Computed values

[r²SCAN] tetragonal Rh4AuZn5 (P4/mmm): shortest Rh–Zn bond length = 2.55 angstrom, shortest Au–Zn bond length = 2.72 angstrom
[r²SCAN] trigonal Fe31Si12 (P321): shortest Fe–Si bond length = 2.33 angstrom, Fe–Fe nearest-neighbor distance = 2.45 angstrom
[r²SCAN+rVV10] rhombohedral CsK2ScCl6 (R3): shortest Sc–Cl bond length = 2.50 angstrom, shortest K–Cl bond length = 3.02 angstrom, shortest Cs–Cl bond length = 3.29 angstrom
[r²SCAN] SrAu4Al (Cmcm): shortest Au–Al bond length = 2.52 angstrom, Au–Au nearest-neighbor distance = 2.77 angstrom, shortest Sr–Au bond length = 3.11 angstrom
[r²SCAN+rVV10] triclinic C10H14N2O4 (P-1): shortest H–O bond length = 0.99 angstrom, shortest H–N bond length = 1.02 angstrom, shortest C–H bond length = 1.08 angstrom, shortest C–O bond length = 1.26 angstrom, shortest C–N bond length = 1.32 angstrom
[r²SCAN] tetragonal Sr5In2As (I4/mcm): In–In nearest-neighbor distance = 2.88 angstrom, shortest Sr–In bond length = 3.32 angstrom, shortest Sr–As bond length = 3.49 angstrom
[r²SCAN] LiCeNi4 (F-43m): Ni–Ni nearest-neighbor distance = 2.41 angstrom, shortest Ce–Ni bond length = 2.85 angstrom, shortest Li–Ni bond length = 2.85 angstrom
[r²SCAN] cubic Ru2ZnGe (Fm-3m): shortest Ru–Ge bond length = 2.59 angstrom, shortest Ru–Zn bond length = 2.59 angstrom
[r²SCAN] NiS2 (Pnnm): S–S nearest-neighbor distance = 2.07 angstrom, shortest Ni–S bond length = 2.38 angstrom
[r²SCAN] trigonal CsRbGeF6 (P312): shortest Ge–F bond length = 1.81 angstrom, shortest Rb–F bond length = 2.74 angstrom, shortest Cs–F bond length = 3.06 angstrom
[r²SCAN] Ni15Al4Sn (P4/mmm): Ni–Ni nearest-neighbor distance = 2.48 angstrom, shortest Ni–Al bond length = 2.49 angstrom, shortest Ni–Sn bond length = 2.52 angstrom
[r²SCAN+rVV10] triclinic CsIn2PuBr6 (P1): shortest Pu–Br bond length = 2.86 angstrom, shortest In–Br bond length = 3.00 angstrom, shortest Cs–Br bond length = 3.46 angstrom
[r²SCAN] rhombohedral Eu3BiHf4O14 (R-3m): shortest Hf–O bond length = 2.07 angstrom, shortest Eu–O bond length = 2.29 angstrom, shortest Bi–O bond length = 2.32 angstrom
[r²SCAN] MgAu2Bi (P4/mmm): shortest Mg–Au bond length = 2.82 angstrom, shortest Au–Bi bond length = 3.21 angstrom
[r²SCAN] tetragonal PtSn4 (P4/nbm): shortest Pt–Sn bond length = 2.81 angstrom
[r²SCAN] rhombohedral BaSr2Pt9 (R-3m): Pt–Pt nearest-neighbor distance = 2.68 angstrom, shortest Sr–Pt bond length = 3.16 angstrom, shortest Ba–Pt bond length = 3.20 angstrom
[r²SCAN+rVV10] monoclinic La4N2SeS2 (C2/m): shortest La–N bond length = 2.21 angstrom, shortest La–Se bond length = 3.00 angstrom, shortest La–S bond length = 3.07 angstrom
[r²SCAN+rVV10] trigonal Cr3Se4 (P-3m1): shortest Cr–Se bond length = 2.47 angstrom
[r²SCAN] Rb2LiAlH6 (P-3m1): shortest Al–H bond length = 1.76 angstrom, shortest Li–H bond length = 1.96 angstrom, shortest Rb–H bond length = 2.96 angstrom
[r²SCAN+rVV10] triclinic C18H16CoN14O2 (P-1): shortest O–H bond length = 0.97 angstrom, shortest C–H bond length = 1.08 angstrom, shortest C–N bond length = 1.17 angstrom, shortest Co–N bond length = 2.05 angstrom
[r²SCAN] tetragonal Ba2Pt3CuSb4 (P-4m2): shortest Pt–Sb bond length = 2.70 angstrom, shortest Cu–Sb bond length = 2.73 angstrom, shortest Ba–Pt bond length = 3.52 angstrom
[r²SCAN] Y6As5S (C2/m): shortest Y–As bond length = 2.88 angstrom, shortest Y–S bond length = 2.89 angstrom
[r²SCAN] monoclinic Hf2VPd4As4 (Pm): shortest Pd–As bond length = 2.46 angstrom, shortest V–As bond length = 2.49 angstrom, shortest Hf–As bond length = 2.73 angstrom
[r²SCAN] monoclinic LiBaGaN2 (C2/m): shortest Ga–N bond length = 1.95 angstrom, shortest Li–N bond length = 2.01 angstrom, shortest Ba–N bond length = 2.74 angstrom
[r²SCAN] tetragonal FeAlSi (I4mm): shortest Fe–Si bond length = 2.43 angstrom, shortest Al–Si bond length = 2.45 angstrom
[r²SCAN+rVV10] Rb2La2PaSe6 (C2/m): shortest Pa–Se bond length = 2.87 angstrom, shortest La–Se bond length = 3.01 angstrom, shortest Rb–Se bond length = 3.46 angstrom
[r²SCAN+rVV10] monoclinic Pa2ICl8 (C2/m): shortest Pa–Cl bond length = 2.49 angstrom, shortest Pa–I bond length = 3.09 angstrom
[r²SCAN] tetragonal Ca2ScAg3 (P4/mmm): shortest Sc–Ag bond length = 2.94 angstrom, shortest Ca–Ag bond length = 3.18 angstrom
[r²SCAN] orthorhombic YMg2 (Pnma): Mg–Mg nearest-neighbor distance = 3.15 angstrom, shortest Y–Mg bond length = 3.15 angstrom
[r²SCAN+rVV10] hexagonal Cs6HoS4 (P63mc): shortest Ho–S bond length = 2.58 angstrom, shortest Cs–S bond length = 3.52 angstrom
[r²SCAN] rhombohedral CeNpPSe (R3m): shortest Np–P bond length = 2.87 angstrom, shortest Ce–P bond length = 2.92 angstrom, shortest Np–Se bond length = 3.01 angstrom
[r²SCAN] MoNi3Pt3 (P63/m): Ni–Ni nearest-neighbor distance = 2.53 angstrom, shortest Ni–Pt bond length = 2.56 angstrom, shortest Mo–Pt bond length = 2.57 angstrom